Simulation summary

trigonal HfTa₃Nb₂C₃ (hafnium tantalum niobium carbide) (space group P3m1)
functional: PET-OMat-S (machine-learned potential)
elastic constant C44: 68.32 GPa
Poisson's ratio (Hill average): 0.307
longitudinal speed of sound in a polycrystal: 5.254 km/s
transverse speed of sound in a polycrystal: 2.775 km/s
elastic Debye temperature: 379.3 K